First-principles data

- Cs2Sc2Sn3O10 [C2/m], no spin: DFT-r2SCAN theoretical energy band gap 2.55 eV
- Ba9Hf7O21(OH)4 [P1]: DFT-HSE06 theoretical minimum direct band gap 5.13 eV, ρ 7.56 g/cm3, decomposition energy (negative if stable) 17 meV atom⁻¹
- Co(HF2)3 [C2/m]: r2SCAN+U V/N 9.4 Å3/atom
- ZrNb2Ni2B4 [Immm]: DFT-r2SCAN shear modulus μ 169 GPa, E 413 GPa